Simulation summary

| Formula | Space group | Theory | Remark | Result |
|---|---|---|---|---|
| Eu2OBr2 | Ibam | PBE | - | formation energy -2.36 eV per atom |
| RbAuCl2 | C2/m | r2SCAN+rVV10 | - | cell volume per atom 29.7 A^3/atom |
| cryolite-type Na3CuF6 | - | r2SCAN | the magnetic order is undecided | net spin moment 0.20 Bohr magnetons per atom |
| Lu5IrSb3 | P6_3/mcm | r2SCAN | the magnetic order is undecided | net spin moment 0.00 Bohr magnetons per atom |